2H-S2W (sheared by +1.12% between the [11-20] and [0001] axes) was studied in MACE-MPA-0+D3(BJ) (machine-learned potential), where its energy relative to the unstrained cell equals 0.107 meV/atom and its shear stress equals 0.175 GPa. Within PBEsol, HfMgN4TiZn (space group P2/m) (under biaxial strain of +2.4% in the (001) plane) is found to have an energy relative to the unstrained cell of 16.17 meV/atom and a mean in-plane stress, positive in tension of 9.997 GPa. Br2ILa (space group Cmc21) (uniaxial strain ∥ [100]: +2%) was studied in rVV10, where its energy relative to the unstrained cell equals 1.875 meV/atom and its uniaxial stress, positive in tension equals 0.859 GPa. Within LDA, Ca2SnTe3 (space group Immm) (uniaxial strain ∥ [010]: +1%) is found to have an energy relative to the unstrained cell of 1.083 meV/atom and a uniaxial stress, positive in tension of 1.107 GPa. Within PET-OMAD-S (machine-learned potential), Al3AsP2 (space group P3m1) (uniaxial strain ∥ [1-100]: +1.5%) is found to have an energy relative to the unstrained cell of 1.667 meV/atom and a uniaxial stress, positive in tension of 1.654 GPa. InGaBi2S2 (space group Cm) (+3.38% shear strain between [001] and [010]) was studied in LDA, where its energy relative to the unstrained cell equals 1.739 meV/atom and its shear stress equals 0.616 GPa. Within r2SCAN, GaBAs2 (space group R3m) (+1% biaxial strain in the (10-10) plane) is found to have an energy relative to the unstrained cell of 2.484 meV/atom and a mean in-plane stress, positive in tension of 2.189 GPa. Al3AsSb2 (space group I-4m2) (+3% uniaxial strain along [001]) was studied in PET-OMat-S+D3(BJ) (machine-learned potential), where its energy relative to the unstrained cell equals 4.205 meV/atom and its uniaxial stress, positive in tension equals 1.732 GPa. Within LDA, BrI3Mg2 (space group Pm) (uniaxial strain ∥ [010]: +1.5%) is found to have an energy relative to the unstrained cell of 0.990 meV/atom and a uniaxial stress, positive in tension of 0.678 GPa. Within PET-OMAD-S (machine-learned potential), Si5Sn (space group I-4m2) (uniaxial [110] strain of +3.6%, laterally clamped) is found to have an energy relative to the unstrained cell of 10.07 meV/atom and a uniaxial stress, positive in tension of 4.016 GPa. Within r2SCAN+rVV10, InS (space group Pnnm) ((100) biaxial strain, ε∥ = +1%, ε⊥ = 0) is found to have an energy relative to the unstrained cell of 1.784 meV/atom and a mean in-plane stress, positive in tension of 1.172 GPa. Within Tersoff (force field), zinc-blende AsGa (uniaxial [111] strain of +3.6%, laterally clamped) is found to have an energy relative to the unstrained cell of 10.98 meV/atom and a uniaxial stress, positive in tension of 4.224 GPa.